First-principles data

- K3AsO3S (R3c): r²SCAN ⟨V_Bader⟩(K) 21.2 Å³, ⟨V_Bader⟩(As) 9.6 Å³, ⟨V_Bader⟩(O) 19.1 Å³, ⟨V_Bader⟩(S) 39.0 Å³